## the gas-phase ion-pair formation e⁻ + TiF4(PH3) → TiF4⁻ + PH3⁺ + e⁻
CCSD(T)//ωB97X-D3(BJ) results
remark: not checked against measurements; some of this molecule's thresholds have a large triples correction
thermochemical threshold energy at 0 K: 8.39 eV

## gas-phase dissociative ionization e⁻ + GaMe3(NHMe2) → GaMe3⁺ + HNMe2 + 2 e⁻
CCSD(T)//ωB97X-D3(BJ) results
remark: not checked against measurements
thermochemical threshold energy at 0 K: 9.61 eV